DFT results

With PBE, we obtain for the (11-20) surface of BiSb (space group R3m) (6.7 Å film) a surface energy per unit area of 0.4 J/m². Calculations on a L10 FeNi(101) slab (space group No. 123) (8.2 Å thin film) with MACE-MPA-0 (machine-learned potential) yield a surface energy per unit area of 2.3 J/m². Calculations on an InAg(11$\bar{2}$0) slab (space group No. 187) (4.9 Å thin film) with r2SCAN (remark: doubtful: it includes the strain energy of another functional's geometry) yield a surface energy per unit area of 0.7 J/m². With PBE, we obtain for a hexagonal GeSb$_{2}$Te$_{4}$(10$\bar{1}$1) slab (space group No. 166) (11.2 Å thin film) a surface energy per unit area of 0.2 J/m². Experiment gives Co (Fm-3m) a mean surface energy of 2.282 J/m² (high temperature, near melting point). With EAM (force field), we obtain for a face-centered cubic Co(110) slab (11.2 Å thin film) a surface energy per unit area of 2.6 J/m². With PBEsol, we obtain for a quartz-type GeO$_{2}$(0001) slab (7.6 Å thin film) a surface energy per unit area of 0.9 J/m². Calculations on an InSb(100) slab (space group No. 44) (8.4 Å thin film) with PBE (remark: doubtful: it includes the strain energy of another functional's geometry) yield a surface energy per unit area of 0.3 J/m². Experimentally, the (110) surface of GaP (F-43m) has a surface energy of 1.9 J/m² (zinc-blende, (110) face). With PBE, we obtain for the (110) surface of zinc-blende GaP (space group F-43m) (7.8 Å film) a surface energy per unit area of 0.7 J/m². With r2SCAN, we obtain for the (100) surface of TiMoN (space group I-4m2) (4.2 Å film) (remark: doubtful: it includes the strain energy of another functional's geometry) a surface energy per unit area of 1.9 J/m². Calculations on the (11-20) surface of VCoNiSi3 (space group R3m) (7.6 Å film) with PBEsol yield a surface energy per unit area of 2.3 J/m². With PBE, we obtain for the (010) surface of SnGeO4 (space group Cmmm) (13.1 Å film) (remark: doubtful: it includes the strain energy of another functional's geometry) a surface energy per unit area of 0.9 J/m². Calculations on a (11$\bar{2}$0) slab of nickeline (NiAs) (space group No. 194) (5.5 Å thin film) with SevenNet-0 (machine-learned potential) yield a surface energy per unit area of 0.9 J/m². Calculations on the (100) surface of ZrTiN (space group Pmn21) (4.8 Å film) with PBE yield a surface energy per unit area of 2.2 J/m². Calculations on a TiO(10$\bar{1}$0) slab (space group No. 189) (15.6 Å thin film) with PBE+rVV10L+U (remark: doubtful: it includes the strain energy of another functional's geometry) yield a surface energy per unit area of 2.1 J/m². Calculations on a zinc-blende GaSb(110) slab (4.4 Å thin film) with PBE+rVV10L (remark: doubtful: it includes the strain energy of another functional's geometry) yield a surface energy per unit area of 0.5 J/m². With PBEsol, we obtain for a Ca$_{2}$N(11$\bar{2}$0) slab (space group No. 166) (10.7 Å thin film) a surface energy per unit area of 0.9 J/m². Calculations on a B$_{2}$NP(11$\bar{2}$0) slab (space group No. 160) (8.7 Å thin film) with optB88-vdW (remark: doubtful: it includes the strain energy of another functional's geometry) yield a surface energy per unit area of 0.6 J/m². With PBE, we obtain for a RuCS(100) slab (space group No. 31) (5.7 Å thin film) a surface energy per unit area of 0.8 J/m². Calculations on the (100) surface of NaGa4 (space group I4/mmm) (8.4 Å film) with r2SCAN yield a surface energy per unit area of 0.7 J/m². Calculations on a rock-salt BaTe(110) slab (space group No. 225) (12.5 Å thin film) with PBE yield a surface energy per unit area of 0.5 J/m². Calculations on an ordered Hf$_{0.5}$Ti$_{0.5}$N(11$\bar{2}$0) slab (space group No. 187) (6.1 Å thin film) with PBEsol (remark: doubtful: it includes the strain energy of another functional's geometry) yield a surface energy per unit area of 2.9 J/m². With MACE-MPA-0 (machine-learned potential), we obtain for a Mn$_{2}$CsP$_{2}$(101) slab (space group No. 139) (7.4 Å thin film) a surface energy per unit area of 0.8 J/m². With r2SCAN, we obtain for a MoTaO$_{4}$(001) slab (space group No. 14) (7.4 Å thin film) (remark: doubtful: it includes the strain energy of another functional's geometry) a surface energy per unit area of 1.4 J/m². Calculations on a rock-salt InN(001) slab (18.6 Å thin film) with PET-OMAD-S (machine-learned potential) yield a surface energy per unit area of 0.8 J/m².